{"formula": "Cs₄NpF₁₀", "sg": "I4/m", "xc": "DFT-r2SCAN", "hole mass (along c) [m_e]": 17}
{"formula": "Fr2LiCr3F12", "sg": "R-3m", "xc": "r2SCAN+U", "hole mass (in the ab plane) [m_e]": 12}
{"formula": "CuWO₃F₂", "sg": "P2₁/m", "xc": "DFT-r2SCAN", "hole mass (along a) [m_e]": 5.9, "hole mass (along b) [m_e]": 17}
{"formula": "KCe₂N₃", "sg": "P6₃/mmc", "xc": "DFT-r2SCAN", "hole mass (in the ab plane) [m_e]": 0.89}
{"formula": "rutile-type zirconium(IV) oxide", "xc": "DFT-r2SCAN", "hole mass (in the ab plane) [m_e]": 1.9, "hole mass (along c) [m_e]": 2.1}
{"formula": "K2Na3SiP3", "sg": "Pnma", "xc": "r2SCAN+rVV10", "hole mass (along a) [m_e]": 2.7, "hole mass (along c) [m_e]": 6.3, "hole mass (along b) [m_e]": 16}
{"formula": "CdSnSBr2", "sg": "Cmcm", "xc": "r2SCAN+rVV10", "hole mass (along c) [m_e]": 1.5, "hole mass (along a) [m_e]": 1.9, "hole mass (along b) [m_e]": 2.5}
{"formula": "La2Ag2Ti3O10", "sg": "I4/mmm", "xc": "DFT-r2SCAN", "hole mass (in the ab plane) [m_e]": 2.4, "hole mass (along c) [m_e]": 16}
{"formula": "CsCoBr3", "sg": "C2/m", "xc": "r2SCAN+U+rVV10", "hole mass (at 24° from [101]) [m_e]": 1.7, "hole mass (along b) [m_e]": 5.8, "hole mass (at 14° from [10−1]) [m_e]": 15}
{"formula": "K₂BeTe₂", "sg": "Ibam", "xc": "r2SCAN+rVV10", "hole mass (along c) [m_e]": 0.94, "hole mass (along b) [m_e]": 4.0, "hole mass (along a) [m_e]": 6.1}
{"formula": "RbKF6", "sg": "C2/m", "xc": "DFT-r2SCAN", "hole mass (along b) [m_e]": 0.096}
{"formula": "W₂(PO₄)₃", "sg": "P2₁/c", "xc": "r2SCAN+U", "hole mass (along b) [m_e]": 5.2, "hole mass (normal to the ab plane) [m_e]": 32}
{"formula": "Cs₂B₄O₅(OH)₄·H₂O", "sg": "P-1", "xc": "DFT-r2SCAN", "hole mass (at 7° from [011]) [m_e]": 24, "hole mass (at 15° from [01−1]) [m_e]": 38}
{"formula": "Ag₁₄Sn₂Te₉", "sg": "P-1", "xc": "r2SCAN+rVV10", "hole mass (at 20° from a) [m_e]": 0.42, "hole mass (at 11° from the normal to the ac plane) [m_e]": 0.60, "hole mass (at 17° from the normal to the ab plane) [m_e]": 1.6}
{"formula": "K₂LiVSe₄", "sg": "Fddd", "xc": "r2SCAN+rVV10", "hole mass (along a) [m_e]": 0.90, "hole mass (along b) [m_e]": 1.1}
{"formula": "Ni₂GaSeS₂", "sg": "P1", "xc": "DFT-r2SCAN", "hole mass (at 7° from [1−10]) [m_e]": 1.1, "hole mass (at 9° from [110]) [m_e]": 2.2, "hole mass (at 7° from the normal to the ab plane) [m_e]": 5.6}